hexagonal AlCrLa3S7 (space group P63), point defect La(i)[0], 24-atom cell, from the pure elements; r2SCAN+rVV10 (remark: doubtful: the cells may differ in a second way, such as a distortion that only some of them made, so their differences needn't come from the stated change); formation energy: 1.76 eV
tetragonal GaFe7 (space group I4/mmm), point defect V(Ga)[0], 32-atom cell, Ga-rich; PET-OMat-S (machine-learned potential); formation energy: 2.52 eV
orthorhombic BiInTi6 (space group Amm2), point defect V(Ti)[0] (site 4 of 4), 32-atom cell, from the pure elements; PET-OMat-S (machine-learned potential); formation energy: 1.26 eV
tetragonal TaCrSr2O6 (space group I4/m), point defect V(O)[0] (4-fold site), 30-atom cell, from the pure elements; DFT-HSE06 (remark: not the ground state; doubtful: it includes the strain energy of another functional's geometry); formation energy: 5.84 eV
monoclinic HfSTe (space group P21/m), point defect V(Hf)[0], 24-atom cell, from the pure elements; r2SCAN+D3(BJ)+SOC (remark: doubtful: it includes the strain energy of another functional's geometry); formation energy: 5.23 eV
hexagonal SnSi2Ge3 (space group P63mc), point defect V(Ge)[0] (next to 4 Si), 36-atom cell, from the pure elements; DFT (LDA) (remark: doubtful: it includes the strain energy of another functional's geometry); formation energy: 2.57 eV
rhombohedral Nb3N2 (space group R-3c), point defect V(N)[0], 40-atom cell, Nb-rich; DFT-HSE06 (remark: doubtful: it includes the strain energy of another functional's geometry); formation energy: -0.27 eV
Li5Tl2 (space group R-3m), neutral Li vacancy (site 2 of 3), 28-atom cell, Li-rich; rVV10 (remark: doubtful: it includes the strain energy of another functional's geometry); formation energy: 0.78 eV
monoclinic Cu3Ni (space group C2/m), point defect He(i)[0], 32-atom cell, Cu-rich; DFT-HSE06 (remark: doubtful: it includes the strain energy of another functional's geometry); formation energy: 4.24 eV
Ga6AlAs7 (space group C2), neutral Ga-on-As antisite (site 1 of 4), 56-atom cell, from the pure elements; r2SCAN+SOC (remark: doubtful: it includes the strain energy of another functional's geometry); formation energy: 2.62 eV
triclinic Zn2Cd5STe6 (space group P1), point defect V(Cd)[0] (site 4 of 5), 28-atom cell, from the pure elements; MACE-MPA-0+D3(BJ) (machine-learned potential); formation energy: 1.68 eV
Sn3Ge3Si (space group P1), neutral Si vacancy (site 1 of 2), 42-atom cell, from the pure elements; DFT-r2SCAN; formation energy: 1.65 eV
trigonal Pb2K2AsSb (space group P3m1), point defect Sb(Pb)[0] (next to 3 Sb), 24-atom cell, from the pure elements; PBEsol+D3(BJ) (remark: doubtful: it includes the strain energy of another functional's geometry); formation energy: 0.26 eV
La2Rh4ZnGe3 (space group P-4m2), neutral La vacancy, 30-atom cell, from the pure elements; DFT-HSE06 (remark: doubtful: it includes the strain energy of another functional's geometry); formation energy: 4.45 eV
rhombohedral Ga7P2AsSb4 (space group R3m), point defect V(P)[0] (site 2 of 2), 42-atom cell, from the pure elements; BEEF-vdW (remark: doubtful: it includes the strain energy of another functional's geometry); formation energy: 1.47 eV
tetragonal ZnPd6W (space group P4/mmm), point defect V(W)[0], 32-atom cell, from the pure elements; DFT-PBEsol; formation energy: 1.43 eV
orthorhombic Cd6STe5 (space group C222), point defect S(Te)[0] (site 1 of 3), 24-atom cell, from the pure elements; vdW-DF2 (remark: doubtful: it includes the strain energy of another functional's geometry); formation energy: -1.19 eV
tetragonal Al3GaLa (space group I4mm), point defect V(Al)[0] (5-fold site), 45-atom cell, from the pure elements; DFT-PBEsol; formation energy: 0.46 eV
trigonal SnHfSSe3 (space group P3m1), point defect S(Se)[0] (site 1 of 6), 36-atom cell, from the pure elements; rev-vdW-DF2 (remark: doubtful: it includes the strain energy of another functional's geometry); formation energy: -0.32 eV
rhombohedral TiZrHf3N5 (space group R3m), point defect V(N)[0] (site 2 of 5), 40-atom cell, from the pure elements; DFT-PBEsol; formation energy: 3.41 eV
tetragonal In5AuSc (space group P4/mmm), point defect In(Au)[0], 28-atom cell, from the pure elements; DFT-r2SCAN; formation energy: 1.51 eV
orthorhombic Zn5Au2Ca (space group Immm), point defect Au(Zn)[0] (10-fold site), 24-atom cell, from the pure elements; PET-OMat-S (machine-learned potential); formation energy: -0.24 eV
tetragonal GaPt6Ti (space group P4/mmm), point defect V(Pt)[0] (next to 8 Pt and 4 Ti), 32-atom cell, from the pure elements; DFT-r2SCAN (remark: doubtful); formation energy: 1.78 eV
rhombohedral Ag3K3Sb2 (space group R-3m), point defect K(i)[0], 32-atom cell, from the pure elements; PET-OMat-S (machine-learned potential); formation energy: 0.55 eV